Q: What does harmonic transition-state theory on r2SCAN+rVV10//rev-vdW-DF2 give for the surface reaction CoH(PF$_3$)$_4$(ad) → CoH(PF$_3$)$_3$(ad) + PF$_3$(ad) on Si-terminated CoSi$_2$(111) after deposition of 16.1 Si atoms/nm² (surface cell area 1.49 nm²) (remark: the same calculation in rev-vdW-DF2 missed its lab check on clean surfaces' barriers; the barrier may be too high, as the path starts above the reactants' lowest state; the saddle is mainly another motion than the bond's breaking; may be too fast, as any rise to the separated fragments isn't counted)?
A: The log10 of the forward rate constant in s⁻¹ (200 °C) is 2.9, the log10 of the forward rate constant in s⁻¹ (300 °C) is 4.4, the log10 of the forward rate constant in s⁻¹ (400 °C) is 5.5 and the log10 of the reaction probability per collision from the gas (300 °C) is -8.6.